Computed values

According to HSE, Bi on Si's site next to a vacancy of Si in diamond cubic Si (Fd-3m) (charge 0, spin 1/2, about Cs symmetry, nucleus: Si with 4 Si at 2.36 Å, 6.66 Å from the atom with the most spin) (remark: the ground state is unsure; may be spin-contaminated) has a net spin within the atom's Voronoi cell of -0.032 electrons, a site-projected net spin of s character (PAW sphere) of -0.003 electrons, a p contribution to the site's PAW-sphere spin magnetisation of -0.012 electrons and a d-orbital spin population in the atom's PAW sphere of -0.001 electrons.
At the r²SCAN on HSE06 geometries level, a pair made of interstitial nitrogen and yttrium at the aluminum position in wurtzite AlN (charge +2, spin 1/2, about C1 symmetry, nucleus: Y with 6 N at 2.11 to 3.10 Å, part of the defect, 2.35 Å from the atom with the most spin) shows a net spin within the atom's Voronoi cell of 0.009 electrons.
According to HSE, palladium at the silicon position in 4H-SiC (4H polytype, charge -2, spin 1, on the hexagonal site of Si, about C3v symmetry, nucleus: Si with 4 C at 1.81 to 1.91 Å, 3.1 Å from the atom with the most spin, mean of 3 alike) (remark: the ground state is unsure) has a net spin within the atom's Voronoi cell of 0.004 electrons, a site-projected net spin of s character (PAW sphere) of -0.001 electrons, a p contribution to the site's PAW-sphere spin magnetisation of -0.002 electrons and a d-orbital spin population in the atom's PAW sphere of 0.004 electrons.
According to HSE, a pair made of zirconium at the aluminum position and nitrogen at the oxygen position in sapphire (Al₂O₃) (charge +1, spin 1/2, about C1 symmetry, nucleus: Al with 5 O at 1.81 to 2.03 Å and 1 N at 1.93 Å, 1.93 Å from the atom with the most spin) has a net spin within the atom's Voronoi cell of 0.000 electrons, a site-projected net spin of s character (PAW sphere) of -0.003 electrons, a p contribution to the site's PAW-sphere spin magnetisation of -0.003 electrons and a d-orbital spin population in the atom's PAW sphere of 0.001 electrons.
At the PBEsol on HSE06 geometries level, a pair made of tungsten at the indium position and magnesium at the zinc position in ZnGaInO₄ (P2/m) (Ga and Zn ordered in rows, charge +1, spin 1, on the In site with 6 O at a mean 2.19 Å, about C1 symmetry, nucleus: W with 6 O at 2.02 to 2.12 Å, part of the defect and with the most spin) (remark: sensitive to the k-mesh) shows a net spin within the atom's Voronoi cell of 1.321 electrons.
At the DD-PBE0 on HSE06 geometries level, a pair made of a substitutional nitrogen dopant and a substitutional carbon dopant in diamond-cubic Ge (Fd3̄m) (at the measured lattice, charge -2, spin 1/2, about C1 symmetry, nucleus: Ge with 4 Ge at 2.45 to 2.53 Å, 2.53 Å from the atom with the most spin) (remark: probably depends on the cell's size) shows a net spin within the atom's Voronoi cell of 0.059 electrons.
According to HSE, a pair made of zinc at the gallium position and magnesium at the gallium position in zinc blende GaP (charge -1, spin 1/2, about Cs symmetry, nucleus: P with 2 Ga at 2.32 Å, 1 Zn at 2.36 Å and 1 Mg at 2.52 Å, with the most spin) (remark: probably depends on the cell's size) has a net spin within the atom's Voronoi cell of 0.306 electrons, a site-projected net spin of s character (PAW sphere) of 0.006 electrons, a p contribution to the site's PAW-sphere spin magnetisation of 0.179 electrons and a d-orbital spin population in the atom's PAW sphere of 0.001 electrons.
At the HSE level, a pair made of phosphorus at the silicon position and hafnium at the silicon position in beta-Si₃N₄ (P6₃/m) (charge 0, spin 1/2, about C1 symmetry, nucleus: Hf with 5 N at 1.99 to 2.71 Å, part of the defect and with the most spin) (remark: this charge is never the stable one) shows a net spin within the atom's Voronoi cell of 0.375 electrons, a site-projected net spin of s character (PAW sphere) of 0.004 electrons, a p contribution to the site's PAW-sphere spin magnetisation of 0.009 electrons and a d-orbital spin population in the atom's PAW sphere of 0.288 electrons.
According to DD-PBE0 on HSE06 geometries, yttrium at the zirconium position in ZrHfO₄ (Pc) (polar orthorhombic phase, Hf and Zr in alternate (001) planes, charge 0, spin 1/2, about C1 symmetry, nucleus: Hf with 7 O at 2.03 to 2.28 Å, 4.53 Å from the atom with the most spin) (remark: a lower, rearranged state exists) has a net spin within the atom's Voronoi cell of 0.001 electrons.
According to DD-PBE0 on HSE06 geometries, F on O's site next to Zr on Y's site in cubic Y2O3 (Ia-3) (charge -1, spin 1/2, on the Y site with 6 O at a mean 2.28 Å, about C1 symmetry, nucleus: Y with 6 O at 2.24 to 2.38 Å, 3.71 Å from the atom with the most spin) has a net spin within the atom's Voronoi cell of 0.133 electrons.
According to PBEsol on HSE06 geometries, a pair made of hydrogen at an interstitial site and strontium at the hafnium position in o-HfO₂ (Pca2₁) (charge 0, spin 1/2, about C1 symmetry, nucleus: Hf with 7 O at 2.01 to 2.27 Å, 3.99 Å from the atom with the most spin) (remark: this charge is never the stable one; the electron may be partly the host's own) has a net spin within the atom's Voronoi cell of 0.009 electrons.
According to HSE, a pair made of zinc at the tin position and antimony at the tin position in tetragonal rutile SnO₂ (charge +1, spin 1, about C1 symmetry, nucleus: Sn with 6 O at 2.03 to 2.08 Å, 4.68 Å from the atom with the most spin) has a net spin within the atom's Voronoi cell of -0.001 electrons, a site-projected net spin of s character (PAW sphere) of -0.001 electrons and a p contribution to the site's PAW-sphere spin magnetisation of -0.001 electrons.